AlTi2N (P63/mmc), vacancy-assisted Mn migration, substitutional on the Al site, paired with V_Al by RPBE on r2SCAN geometries (remark: not checked against measurements) → vacancy–solute binding energy, positive for attraction -0.04 eV
AuAl2 (Fm-3m), Cr migration by the vacancy mechanism, on Al's site, paired with a vacancy of Al by PBEsol on r2SCAN geometries (remark: not checked against measurements) → vacancy–solute binding energy, positive for attraction 0.13 eV
AlRh (Pm-3m), vacancy-assisted Ir migration, substitutional on the Rh site, paired with V_Rh by r2SCAN meta-GGA (remark: not checked against measurements) → vacancy–solute binding energy, positive for attraction 0.09 eV
Ta2AlC (P63/mmc), Pt migration by the vacancy mechanism, on Al's site, paired with a vacancy of Al by RPBE on r2SCAN geometries (remark: not checked against measurements) → vacancy–solute binding energy, positive for attraction -0.13 eV
Al3Nb (I4/mmm), vacancy-assisted Bi migration, substitutional on the Al site, paired with V_Al by r2SCAN meta-GGA (remark: not checked against measurements) → vacancy–solute binding energy, positive for attraction 0.93 eV
ScAl (Pm-3m), Li migration by the vacancy mechanism, on Sc's site, paired with a vacancy of Sc by RPBE on r2SCAN geometries (remark: not checked against measurements) → vacancy–solute binding energy, positive for attraction 0.02 eV
HfN (Fm-3m), vacancy-assisted In migration, substitutional on the Hf site, paired with V_Hf by RPBE on r2SCAN geometries (remark: not checked against measurements) → vacancy–solute binding energy, positive for attraction 0.14 eV
MoP (P-6m2), vacancy-assisted Rh migration, substitutional on the Mo site, paired with V_Mo by RPBE on r2SCAN geometries (remark: not checked against measurements) → vacancy–solute binding energy, positive for attraction 0.24 eV
HfB2 (P6/mmm), vacancy-assisted Ta migration, substitutional on the Hf site, paired with V_Hf by optB86b-vdW on r2SCAN geometries (remark: not checked against measurements; may not be converged with the cell's size) → vacancy–solute binding energy, positive for attraction 0.35 eV
ZrSi2 (Cmcm), Pt migration by the vacancy mechanism, on Zr's site, paired with a vacancy of Zr, axes c < a < b by optB86b-vdW on r2SCAN geometries (remark: not checked against measurements; the host rearranges differently round the pair and the lone vacancy) → vacancy–solute binding energy, positive for attraction -0.04 eV
Al2Pt (Fm-3m), vacancy-assisted Na migration, substitutional on the Al site, paired with V_Al by RPBE on r2SCAN geometries (remark: not checked against measurements) → vacancy–solute binding energy, positive for attraction 0.36 eV
ZrC (Fm-3m), vacancy-assisted Ti migration, substitutional on the Zr site, paired with V_Zr by PBEsol on r2SCAN geometries (remark: not checked against measurements) → vacancy–solute binding energy, positive for attraction 0.60 eV
TiC (Fm-3m), vacancy-assisted Cd migration, substitutional on the C site, paired with V_C by PBEsol on r2SCAN geometries (remark: not checked against measurements) → vacancy–solute binding energy, positive for attraction 0.13 eV
AlTiN2 (I41/amd), vacancy-assisted Cd migration, atomically ordered alloy, impurity substituting for nitrogen and paired with a vacant nitrogen site by PBEsol on r2SCAN geometries (remark: not checked against measurements) → vacancy–solute binding energy, positive for attraction 1.01 eV
MoSi2 (I4/mmm), vacancy-assisted Cr migration, substitutional on the Mo site, paired with V_Mo by optB86b-vdW on r2SCAN geometries (remark: not checked against measurements; may not be converged with the cell's size) → vacancy–solute binding energy, positive for attraction 0.04 eV
RhSi (Pnma), vacancy-assisted Mo migration, Rh-substitutional, in a pair with V_Rh, axes chosen so that c > a > b by PBEsol on r2SCAN geometries (remark: not checked against measurements) → vacancy–solute binding energy, positive for attraction 0.21 eV
Ti2N (P42/mnm), Hf migration by the vacancy mechanism, on Ti's site, paired with a vacancy of Ti by r2SCAN meta-GGA (remark: not checked against measurements) → vacancy–solute binding energy, positive for attraction 0.17 eV
TiRu (Pm-3m), vacancy-assisted Sc migration, substitutional on the Ti site, paired with V_Ti by PBEsol on r2SCAN geometries (remark: not checked against measurements) → vacancy–solute binding energy, positive for attraction -0.11 eV
AlMo3 (Pm-3n), vacancy-assisted La migration, substitutional on the Mo site, paired with V_Mo by PBEsol on r2SCAN geometries (remark: not checked against measurements) → vacancy–solute binding energy, positive for attraction 2.81 eV
HfC (Fm-3m), vacancy-assisted Nb migration, substitutional on the Hf site, paired with V_Hf by PBEsol on r2SCAN geometries (remark: not checked against measurements) → vacancy–solute binding energy, positive for attraction 0.23 eV
TiSi2 (Cmcm), vacancy-assisted Li migration, substituting for Si, with an Si vacancy partner, cell setting a < c < b by PBEsol on r2SCAN geometries (remark: not checked against measurements) → vacancy–solute binding energy, positive for attraction -0.19 eV
NbN (P-6m2), vacancy-assisted Zn migration, substitutional on the Nb site, paired with V_Nb by RPBE on r2SCAN geometries (remark: not checked against measurements) → vacancy–solute binding energy, positive for attraction 0.55 eV
WSi2 (I4/mmm), vacancy-assisted Y migration, substitutional on the W site, paired with V_W by optB86b-vdW on r2SCAN geometries (remark: not checked against measurements; may not be converged with the cell's size) → vacancy–solute binding energy, positive for attraction 0.26 eV
TaN (P-62m), Re migration by the vacancy mechanism, on Ta's site, paired with a vacancy of Ta by r2SCAN meta-GGA (remark: not checked against measurements; may not be converged with the cell's size) → vacancy–solute binding energy, positive for attraction 0.75 eV
ZrB2 (P6/mmm), Ca migration by the vacancy mechanism, on Zr's site, paired with a vacancy of Zr by PBEsol on r2SCAN geometries (remark: not checked against measurements; may not be converged with the cell's size) → vacancy–solute binding energy, positive for attraction -0.35 eV